DFT results

## CuIn₄MnSe₈ (R3m, No. 160)
PET-OMat-S (machine-learned potential) results
ΔEf: -0.5 eV/atom

## HfK₂Li₂Te₄ (C2/m, No. 12)
SCAN results
ΔEf: -1.1 eV/atom

## Mn2PtNi9 (P4/mmm)
MACE-MPA-0 (machine-learned potential) results
ΔEf: -0.1 eV/atom

## Cr₃N₆NbV₂ (P3m1, No. 156)
DFT (PBEsol) results
remark: doubtful
ΔEf: -0.9 eV/atom

## B3NAs2 (P3m1)
MS1 results
remark: doubtful: it includes the strain energy of another functional's geometry
ΔEf: 0.1 eV/atom

## As₂CuHgLu (P3m1, No. 156)
DFT (r2SCAN) results
ΔEf: -0.6 eV/atom

## Ag8Ge (I4/mmm)
DFT (r2SCAN) results
ΔEf: 0.1 eV/atom

## Na₃Se₄Ta (I4̄2m, No. 121)
SCAN+rVV10 results
remark: doubtful: it includes the strain energy of another functional's geometry
ΔEf: -1.1 eV/atom